DFT results

Q: What does DFT (r2SCAN) give for ullmannite-type IrSbSe?
A: The bulk modulus B is 142 GPa.

Q: What does DFT (r2SCAN) give for monoclinic Hg2SbTe in C2/m, monoclinic?
A: The magnetic moment per atom is 0.00 μ_B/atom.

Task: estimate the DFT-PBEsol result for Ti2NiP2 in Pmn21.
Answer: cell volume per atom 13.8 Å³ per atom

Q: What does DFT (r2SCAN) give for KLiMgSn in F-43m?
A: The formation energy per atom is -0.21 eV atom⁻¹.

Q: What does DFT (r2SCAN) give for monoclinic TiSrGeO5 in C2/c, monoclinic?
A: The shear modulus G is 50 GPa and the elastic modulus is 132 GPa.

Q: What does DFT (r2SCAN) give for rhombohedral Ca-Pd-Al compound Ca2Pd6Al11 in R-3m, rhombohedral?
A: The cell volume per atom is 16.8 Å³ per atom.

Q: What does r2SCANh give for tetragonal AlSi4C4N in I-4, tetragonal?
A: The magnetic moment per atom is 0.00 μ_B/atom.

Q: What does DFT (r2SCAN) give for hexagonal cesium molybdenum selenide (CsMo3Se3) in P63/m, hexagonal?
A: The cell volume per atom is 26.4 Å³ per atom.

Task: estimate the r2SCAN+U result for rhombohedral praseodymium cobalt iridium oxide (Pr4CoIr3O14) in R-3m, rhombohedral.
Answer: bulk modulus B 179 GPa

Task: estimate the hybrid DFT (HSE06) result for SO3 in P31.
Answer: theoretical band gap Eg 7.26 eV

Q: What does DFT (r2SCAN) give for monoclinic europium technetium hydride (EuTcH8) in C2/m, monoclinic (species: H2)?
A: The mean ΔE for complete H2 loss is 0.72 eV per molecule and the relative mass loss Δm/m0 on full H2 removal is 3.13 %.

Q: What does DFT (r2SCAN) give for tetragonal nickel nitride (Ni2N) in P4/mmm, tetragonal?
A: The cell volume per atom is 9.3 Å³ per atom.